Calculated properties

Formula  Symmetry  Case  Method  Result
Ta3Ir2PdGaAlIn  Pm  +1.5% uniaxial strain along [001]  r²SCAN  distance from In to its farthest first-shell neighbor 3.037 angstrom; mean ε_trans -0.489 %
Ir2Ni3Si5  C2/m, no. 12  -  r²SCAN  near-Fermi-level density of states (DOS, window half-width ≈ 0.2 eV) 0.368 states/eV per atom
NbSSe7W3  P3m1, no. 156  P = 1.5 GPa  TASK  near-Fermi-level density of states (DOS, window half-width ≈ 0.4 eV) 0.205 states/eV per atom
Co7Cu5  P3m1, no. 156  -  PBEsol  near-Fermi-level density of states (DOS, window half-width ≈ 0.4 eV) 0.833 states/eV per atom; spin polarization around the Fermi energy -56.51 %; largest on-site spin moment 1.702 Bohr magnetons